The (010) facet of orthorhombic YWB4 [Pbam] (film thickness 17.4 Å) was studied in N12-SX, where its computed VBM–CBM gap equals 0.00 eV.

ScAgHfSe4 [Imma] was studied in SG4, where its formation energy per atom equals -1.16 eV per atom.

Within PET-OMat-S (machine-learned potential), the (110) surface of NbNi2Al3 [P4/mmm] (4.0 Å film) is found to have a γ_surf of 1.64 J/m².

Cd2CoAs2O8 [P-1] was studied in PBEsol, where its formation energy per atom equals -1.17 eV per atom.

Within PBEsol, orthorhombic MoRu3 [Cmcm] is found to have a density of states within about 0.4 eV of the Fermi energy of 0.961 states/eV per atom.

Within LDA, the (010) surface of U2SbAsSe2 [P21/m] (8.0 Å film) is found to have a magnetization M of 0.73 Bohr magnetons per atom.

Within GAM, the neutral point defect V_Si (4-fold site) in rhombohedral Ti2PtNiSi2 [R3m] (24-atom host supercell, chemical potentials taken from the elemental phases) is found to have an energy of formation of 3.32 eV.

Within HSE06, the (110) facet of tetragonal IrPtGe4 [I4_1/amd] (film thickness 4.2 Å) is found to have a work function Φ of 4.54 eV.